First-principles data

Formula & Theory & Result \\
\hline
film of PtSi(100) [Pnma] on AlN(0001)A [P6$_{3}$mc], coincidence cell 2 & r2SCAN+rVV10 & shortest interatomic distance across the interface 1.79 Å; interface dipole (ID) 2.52 eV \\
R-3m Sb(0001) on Fm-3m HgF2(111) & r2SCAN+rVV10 & shortest interatomic distance across the interface 2.02 Å; interface dipole (ID) -1.43 eV \\
Fm-3m TiN(100) on P42/mnm TiO2(100) & r2SCAN+rVV10 & shortest interatomic distance across the interface 2.01 Å; interface dipole (ID) -2.62 eV \\
Fm-3m PtIn2(111) on F-43m ZnSe(110) & r2SCAN+rVV10 & shortest interatomic distance across the interface 2.56 Å; interface dipole (ID) -0.773 eV \\
P6/mmm NbAu2(11-20) on I4/mmm Ba2ZrO4(001) & r2SCAN+rVV10 & shortest interatomic distance across the interface 1.91 Å; interface dipole (ID) 4.10 eV \\
film of ScB$_{2}$(0001) [P6/mmm] on ZrO$_{2}$(110) [P2$_{1}$/c] & r2SCAN+rVV10 & shortest interatomic distance across the interface 2.07 Å; interface dipole (ID) 1.65 eV \\
film of CuTe(001) [Pmmn] on BN(0001) [P6$_{3}$/mmc] & r2SCAN+rVV10 & shortest interatomic distance across the interface 3.59 Å; interface dipole (ID) 0.200 eV \\
film of La(100) [Fm$\bar{3}$m] on Al$_{2}$O$_{3}$(11$\bar{2}$3) [R$\bar{3}$c] & r2SCAN+rVV10 & shortest interatomic distance across the interface 2.40 Å; interface dipole (ID) 0.140 eV \\
Fm-3m TiN(100) on P213 ZrOS(100) & r2SCAN+rVV10 & shortest interatomic distance across the interface 2.08 Å; interface dipole (ID) -0.239 eV \\
film of Pd$_{2}$Si(10$\bar{1}$0) [P$\bar{6}$2m] on C(110) [Fd$\bar{3}$m], coincidence cell 2 & r2SCAN+rVV10 & shortest interatomic distance across the interface 1.97 Å \\
film of FePt(001) [P4/mmm] on KCl(100) [Fm$\bar{3}$m] & r2SCAN+rVV10 & shortest interatomic distance across the interface 2.76 Å; interface dipole (ID) 1.53 eV \\
R-3m Sb(0001) on P-3m1 MgBr2(0001), fit 2 & r2SCAN+rVV10 & shortest interatomic distance across the interface 3.80 Å; interface dipole (ID) 0.204 eV \\
film of Ru(10$\bar{1}$0) [P6$_{3}$/mmc] on BeO(10$\bar{1}$0) [P6$_{3}$mc] & r2SCAN+rVV10 & shortest interatomic distance across the interface 2.13 Å; interface dipole (ID) 0.935 eV \\
film of NbSi$_{2}$(0001) [P6$_{2}$22] on Ge(100) [Fd$\bar{3}$m], coincidence cell 3 & r2SCAN+rVV10 & shortest interatomic distance across the interface 2.39 Å; interface dipole (ID) -0.614 eV \\
film of ZrB$_{2}$(0001) [P6/mmm] on AlAsO$_{4}$(0001) [P3$_{1}$21] & r2SCAN+rVV10 & shortest interatomic distance across the interface 2.03 Å \\
film of HfC(100) [Fm$\bar{3}$m] on AlN(11$\bar{2}$0) [P6$_{3}$mc] & r2SCAN+rVV10 & shortest interatomic distance across the interface 2.15 Å; interface dipole (ID) -0.242 eV \\
film of TaN(100) [Fm$\bar{3}$m] on RbCaF$_{3}$(100) [Pm$\bar{3}$m] & r2SCAN+rVV10 & shortest interatomic distance across the interface 2.27 Å; interface dipole (ID) 2.90 eV \\
film of Mg(0001) [P6$_{3}$/mmc] on 4H SiC(0001)A & r2SCAN+rVV10 & shortest interatomic distance across the interface 2.00 Å \\
Fm-3m Au(111) on F-43m AlSb(111)B & r2SCAN+rVV10 & shortest interatomic distance across the interface 2.47 Å; interface dipole (ID) -0.0276 eV \\
film of Hf(0001) [P6$_{3}$/mmc] on CeO$_{2}$(111) [Fm$\bar{3}$m] & r2SCAN+rVV10 & shortest interatomic distance across the interface 2.01 Å; interface dipole (ID) 0.0140 eV \\
film of TiAl(110) [P4/mmm] on BaSnO$_{3}$(110) [Pm$\bar{3}$m], coincidence cell 2 & r2SCAN+rVV10 & shortest interatomic distance across the interface 1.81 Å; interface dipole (ID) 0.0652 eV \\
Fm-3m LiCl(100) on Fd-3m Ca2Ta2O7(100), fit 2 & r2SCAN+rVV10 & shortest interatomic distance across the interface 1.77 Å; interface dipole (ID) -1.85 eV \\
film of TaB$_{2}$(10$\bar{1}$1) [P6/mmm] on Te(10$\bar{1}$0) [P3$_{1}$21] & r2SCAN+rVV10 & shortest interatomic distance across the interface 2.25 Å; interface dipole (ID) 0.184 eV \\
film of Ag(111) [Fm$\bar{3}$m] on ZnF$_{2}$(100) [P4$_{2}$/mnm], coincidence cell 2 & r2SCAN+rVV10 & shortest interatomic distance across the interface 2.48 Å; interface dipole (ID) -0.601 eV \\